TiTa2Se4 (C2/m) was studied in HISS, where its magnetic moment equals 0.21 μ_B/atom.
In2MnHf2S6 (C2/m) was studied in AM05, where its magnetic moment equals 0.45 μ_B/atom.
Within mBEEF, Co2NiAl (I-4m2) is found to have a magnetic moment of 0.79 μ_B/atom.
The (100) face of tetragonal Fe7 Si1 (I4/mmm, no. 139) (slab thickness = 3.9 Å) was studied in HSE06 hybrid DFT, where its magnetic moment equals 2.53 μ_B/atom.
The (100) surface of CoCuAl (P21/m) (7.7 Å film) was studied in HSE03, where its magnetic moment equals 0.60 μ_B/atom.
tetragonal Al4 Co5 Ti1 (P4/mmm, no. 123) was studied in DFT (PBEsol), where its magnetic moment equals 0.03 μ_B/atom.
Within LDA+U, trigonal I6 Mg2 Mn1 (P-31m, no. 162) is found to have a magnetic moment of 0.56 μ_B/atom.
Within DFT (PBEsol), the (101) surface of ScMn2Ga4 (I4/mmm) (4.0 Å film) is found to have a magnetic moment of 0.96 μ_B/atom.
MnPtSeS3 (Pm) was studied in SCAN+rVV10 (remark: not the ground state), where its magnetic moment equals 0.50 μ_B/atom.
Within r2SCAN meta-GGA, the (100) surface of Cs2MnF2Cl4 (I4/mmm) (6.9 Å film) is found to have a magnetic moment of 0.33 μ_B/atom.
Within BEEF-vdW, monoclinic Cu1 F4 Pb1 (C2/m, no. 12) is found to have a magnetic moment of 0.17 μ_B/atom.
gamma′-Ni₃Al (Pm-3m, no. 221) was studied in vdW-DF2, where its magnetic moment equals 0.16 μ_B/atom. Measurements on it find a saturation moment per atom of 0.0563 μB (magnetization measurement).